DFT results

DFT-r2SCAN gives BaMn2As2 (space group P-3m1) a cell volume per atom of 25 Å3/atom. r2SCAN+rVV10 predicts that a (010)-oriented surface of RbSnTe<sub>3</sub> (space group P-1, triclinic) has a valence band maximum below the vacuum level of 4.6 eV. DFT-r2SCAN gives the (211) surface of cubic BaTiO3 (space group Pm-3m) a surface energy σ of 0.9 J/m². DFT-r2SCAN gives Fe<sub>9</sub>Ir<sub>3</sub>B<sub>4</sub> (space group Pm, monoclinic) a maximum local moment m<sub>max</sub> of 2.78 μB, a saturation magnetization of 1.67 T, an absolute value of the spin polarization at E<sub>F</sub> of 51 % and an energy gain of the FM state over the most stable alternative spin configuration of 20 meV per magnetic atom. G0W0 with spin-orbit coupling predicts that beta-NaFeO2-type zinc germanium nitride has a calculated electronic band gap of 3.5 eV. In experiments on it, the band gap is 3.4 eV (vapor-liquid-solid grown, photoluminescence). r2SCAN+rVV10 predicts that LiLu<sub>2</sub>Te<sub>3</sub> (space group Immm, orthorhombic) has a plasma frequency along the a axis of 3.81 eV, an unscreened plasma frequency along b of 3.70 eV, an unscreened plasma frequency along c of 2.93 eV and a largest principal value of the plasma frequency tensor of 3.81 eV. r2SCAN+U gives Sr3Ni2O5 (space group Immm) a bulk modulus B<sub>0</sub> of 122 GPa. r2SCAN, with independent particles gives Ag<sub>6</sub>BiF<sub>12</sub> (space group R-3, rhombohedral) an extinction coefficient κ of the film at a wavelength of 248 nm of 0.31 and a refractive index n of the film at 248 nm of 1.67.